Computed values

compound	case	method	remark	result
Se(SiMe3)2 adsorbed on hydroxylated α-Al2O3(0001), with 15.3 bridging OH per nm²	associative (non-dissociative) adsorption at 0.73 nm⁻²	r2SCAN+rVV10	-	shortest O-H···Se hydrogen bond length, from surface H to acceptor Se 2.55 Å; largest Δd(Se-Si) on adsorption 0.010 Å
SiMe3(NMe2) adsorbed on β-Si3N4(0001) with 6.0 OH and 6.0 NH per nm²	associative (non-dissociative) adsorption at 0.67 nm⁻²	r2SCAN+rVV10	the surface is metastable, as it has a lower form	shortest O-H···N hydrogen bond length, from surface H to acceptor N 1.51 Å; largest Δd(Si-N) on adsorption 0.048 Å; largest Δd(C-N) on adsorption 0.020 Å; largest Δd(Si-C) on adsorption -0.018 Å
MeNCH2 adsorbed on α-cristobalite SiO2(101) with 4.9 single silanols per nm²	associative (non-dissociative) adsorption at 0.61 nm⁻²	r2SCAN+rVV10	-	shortest O-H···N hydrogen bond length, from surface H to acceptor N 1.69 Å; largest Δd(C-N) on adsorption 0.005 Å; largest Δd(C-H) on adsorption -0.005 Å
MeCHO adsorbed on TiN(111), with a full layer of O in the places of the next N, and H on one O in three	associative (non-dissociative) adsorption at 1.08 nm⁻²	r2SCAN+rVV10	an idealized termination	minimum H-bond length, surface O-H···O (H···acceptor distance) 1.70 Å; largest Δd(C-O) on adsorption 0.014 Å; largest Δd(C-H) on adsorption -0.008 Å; maximum change in C–C bond length upon adsorption -0.007 Å
HF on 1 ML OH-capped Si(111) (one OH atop each top Si)	associative (non-dissociative) adsorption at 0.87 nm⁻²	r2SCAN+rVV10	an idealized termination	d_min(H···O) for F-H···O hydrogen bonds donated by the adsorbate 1.43 Å; largest Δd(F-H) on adsorption 0.074 Å
HfCp2Cl2 adsorbed on 4H-SiC(0001), with one OH on each top Si atom	associative (non-dissociative) adsorption at 1.02 nm⁻²	r2SCAN+rVV10	an idealized termination	shortest O-H···Cl hydrogen bond length, from surface H to acceptor Cl 2.54 Å; largest Δd(Hf-C) on adsorption -0.033 Å; largest Δd(Hf-Cl) on adsorption 0.024 Å; maximum change in C–C bond length upon adsorption 0.012 Å
iPrOH adsorbed on hydroxylated wurtzite ZnO(10-10), with 3.0 terminal OH, 3.0 bridging OH and 3.0 H2O per nm²	associative (non-dissociative) adsorption at 0.75 nm⁻²	r2SCAN+rVV10	-	shortest hydrogen-to-acceptor distance, O-H···O, with the H from the adsorbate 1.58 Å; largest Δd(O-H) on adsorption 0.050 Å
HCOOH adsorbed on AlN(0001), with NH2 on three in four of the top Al atoms and NH3 on the rest	coverage 1.00 per nm², intact	r2SCAN+rVV10	the slab has an unscreened polarization field; at best metastable, as a reacted form is lower in r2SCAN+rVV10	d_min(H···N) for O-H···N hydrogen bonds donated by the adsorbate 1.64 Å; largest Δd(O-H) on adsorption 0.070 Å; largest Δd(C-O) on adsorption -0.029 Å; largest Δd(C-H) on adsorption 0.003 Å
hydroxylated anatase TiO2(001) (4.7 terminal OH per nm²) with adsorbed GeCl4	associative (non-dissociative) adsorption at 0.78 nm⁻²	r2SCAN+rVV10	the real surface's reconstruction is left out	shortest O-H···Cl hydrogen bond length, from surface H to acceptor Cl 2.36 Å; largest Δd(Ge-Cl) on adsorption 0.017 Å
CO2(ads) on a-HfO2, OH site density 6.7 /nm²	associative (non-dissociative) adsorption at 0.84 nm⁻²	r2SCAN+rVV10	one small patch, and a learned potential made the glass; at best metastable, as a reacted form is lower in r2SCAN+rVV10	minimum H-bond length, surface O-H···O (H···acceptor distance) 2.18 Å; largest Δd(C-O) on adsorption 0.004 Å